First-principles data

Task: estimate the r2SCAN meta-GGA result for Ti2TaZn [P4/mmm].
Answer: energy of formation -0.07 eV/atom

Task: estimate the r2SCAN meta-GGA result for MgZr2Ga [P4/mmm].
Answer: energy of formation -0.28 eV/atom

Q: What does r2SCAN+rVV10 give for MnKCs₂As₂ [Ibam]?
A: The energy of formation is -0.56 eV/atom.

Q: What does r2SCAN meta-GGA give for ordered K₀.₂₅Li₀.₇₅US₃ [Im-3]?
A: The energy of formation is -1.53 eV/atom.

Q: What does r2SCAN+U give for IrFeYO₆ [P-31c]?
A: The energy of formation is -1.79 eV/atom.

Q: What does r2SCAN+U give for Al₃Fe₅Ca₈O₂₀ [P1]?
A: The energy of formation is -2.79 eV/atom.

Q: What does r2SCAN+rVV10 give for SrLiBr₃ [C2/c]?
A: The energy of formation is -2.11 eV/atom.

Task: estimate the r2SCAN+rVV10 result for GaCdSbS [R3m].
Answer: energy of formation -0.48 eV/atom

Task: estimate the r2SCAN+rVV10 result for InYSe₃ [P2₁/m].
Answer: energy of formation -1.35 eV/atom

Q: What does r2SCAN+U give for K₃MoP₂O₈ [P-3m1]?
A: The energy of formation is -2.46 eV/atom.

Task: estimate the r2SCAN+U result for BaMgNiF7 [P21/c].
Answer: energy of formation -3.20 eV/atom

Q: What does r2SCAN meta-GGA give for Zn₅NiSc₆ [Cmmm]?
A: The energy of formation is -0.41 eV/atom.

Q: What does r2SCAN+rVV10 give for NpCaLi₂Te₄ [P2/m]?
A: The energy of formation is -1.30 eV/atom.

Q: What does r2SCAN+rVV10 give for PaNaRb₂Se₄ [P2/m]?
A: The energy of formation is -1.55 eV/atom.

Q: What does r2SCAN meta-GGA give for NiZrHf [Ima2]?
A: The energy of formation is -0.31 eV/atom.

Task: estimate the r2SCAN meta-GGA result for Ta₂CuSr₃O₉ [C2/m].
Answer: energy of formation -2.96 eV/atom

Q: What does r2SCAN meta-GGA give for Al₃Pt₄PdLa₂ [P-4m2]?
A: The energy of formation is -1.10 eV/atom.

Q: What does r2SCAN+rVV10 give for InScCsCl₆ [P312]?
A: The energy of formation is -2.01 eV/atom.

Task: estimate the r2SCAN meta-GGA result for Pt₂IrRh₂ [Immm].
Answer: energy of formation -0.02 eV/atom

Task: estimate the r2SCAN meta-GGA result for Ba2HCl2F [P4/nmm].
Answer: energy of formation -2.75 eV/atom

Q: What does r2SCAN+U give for LaTiSiO5 [C2/c]?
A: The energy of formation is -3.47 eV/atom.

Task: estimate the r2SCAN meta-GGA result for Al₂CaB₂₈ [P1].
Answer: energy of formation -0.17 eV/atom

Q: What does r2SCAN meta-GGA give for AlAuHf [P-62m]?
A: The energy of formation is -0.63 eV/atom.

Q: What does r2SCAN meta-GGA give for Bi₂Rh₃S₂ [R-3m]?
A: The energy of formation is -0.38 eV/atom.